{"formula": "β-V2O5", "sg": "#11", "xc": "DD-RSH-CAM", "calculated excess of the smallest direct bandgap over the fundamental bandgap at the DD-RSH-CAM level [eV]": 0.33}